MoSe₂/WSe₂/WSe₂ van der Waals heterostructure (bottom/middle/top) in the AbA/CaC/AcA configuration, sites lettered from the bottom, anions in capitals, strained to a common lattice | r2SCAN+rVV10 (remark: not checked against measurements) | electron transfer upward from layer 1 to layer 2: -2.59 ×10¹² cm⁻² | electron transfer upward from layer 2 to layer 3: 0.10 ×10¹² cm⁻²